- ordered Mg0.375Zn0.625S (Pm), -2% biaxial strain in the (100) plane: r2SCAN electron band mass 0.22 m_e
- IrNi3Ge2Si2 (Pm), +1% biaxial strain in the (001) plane: PET-OMat-S (machine-learned potential) ΔE vs. the undeformed cell 1.839 meV per atom, average in-plane stress (tensile positive) 2.141 GPa
- Sc2InAl2N5 (C2/m), +1% biaxial strain in the (010) plane: PBEsol electron band mass 0.56 m_e
- SnSi5Ge6 (C2), -1% biaxial strain in the (010) plane: PET-MAD-S 1.6 (machine-learned potential) (remark: without LO-TO splitting) maximum zone-center phonon frequency (no LO-TO splitting) 406 cm⁻¹
- Tm2CoIn8 (P4/mmm): PBE E_f -0.27 eV per atom
- ordered In0.5Al0.5P (P-4m2), +2% uniaxial strain along [001]: GFN1-xTB (tight binding) mean atomic volume 23.9 Å3/atom
- ordered Ba0.5Ca0.5WO4 (I-4), at 15 GPa: PBEsol mean atomic volume 12.6 Å3/atom
- omega-titanium, +3% biaxial strain in the (10-10) plane: MEAM (force field) ΔE vs. the undeformed cell 15.59 meV per atom, average in-plane stress (tensile positive) 4.850 GPa
- NbMoCSi (P3m1), P3m1 order with 57% unlike pairs: r2SCAN E_f -0.21 eV per atom
- Pb2HfZrO6 (P4mm), +2% biaxial strain in the (100) plane, other dimensions held: PBEsol calculated lowest direct band-gap energy E_dir 2.626 eV
- K3Br2I (P-6m2): PBEsol mean atomic volume 37.9 Å3/atom
- SnCd5O6 (P31m): MACE-MPA-0 (machine-learned potential) mean atomic volume 17.4 Å3/atom
- YAgAs2 (P4/nmm): SevenNet-0 (machine-learned potential) mean atomic volume 20.8 Å3/atom
- TiSiC2 (P3m1), +3% biaxial strain in the (0001) plane: PBEsol (remark: without LO-TO splitting) maximum zone-center phonon frequency (no LO-TO splitting) 780 cm⁻¹
- CrNbVN3 (P-62m): LAK (remark: doubtful: it includes the strain energy of another functional's geometry) ΔE relative to the P-6 configuration 5.804 meV per atom
- fct CoPt: SevenNet-l3i5 (machine-learned potential) lowest q = 0 optical phonon frequency ν_opt (minus sign if imaginary) 133.2 cm⁻¹